DFT-r2SCAN gives the (110) surface of Fe3GaAl2 (space group Pmmm) an adsorption energy of intact N2 (r²SCAN) of -0.16 eV.

DFT-r2SCAN gives the (010) surface of Na2MnAs2 (space group Ibam) an adsorption energy of intact N2 (r²SCAN) of -0.14 eV.

DFT-r2SCAN gives the (10-10) surface of Mn3Fe3Ge2 (space group P-6m2) an adsorption energy of intact N2 (r²SCAN) of -0.27 eV.

DFT-r2SCAN gives the (116) surface of GdNiGa3Ge (space group I4/mmm) an adsorption energy of intact N2 (r²SCAN) of -0.40 eV.

DFT-r2SCAN predicts that the (0001) surface of TbHfON (space group R3m) has an adsorption energy of intact N2 (r²SCAN) of -2.43 eV.

DFT-r2SCAN gives the (010) surface of Ba4Ge2O (space group P2_1/m) an adsorption energy of intact N2 (r²SCAN) of -0.94 eV.

DFT-r2SCAN predicts that the (010) surface of Ca3Pt4Al7 (space group Immm) has an adsorption energy of intact N2 (r²SCAN) of -1.49 eV.

DFT-r2SCAN predicts that the (101) surface of Sr4In2N (space group I4_1/amd) has an adsorption energy of intact N2 (r²SCAN) of -0.60 eV.